Simulation summary

crystal	method	remark	minimum P–Mo distance for defect charge +1 [Å]	Bader net charge on phosphorus in charge state +1 [e]	net magnetic moment from spin at q = 0 [Bohr magnetons]	minimum P–Mo distance for defect charge 0 [Å]	Bader net charge on phosphorus in charge state 0 [e]	net magnetic moment from spin at q = -1 [Bohr magnetons]
substitutional P at the S site in a freestanding 2H-MoS2 monolayer under a compressive biaxial strain of 2%	HSE06	such sites, shapes and spins missed their lab check	2.45	-0.32	1	2.41	-0.37	0.0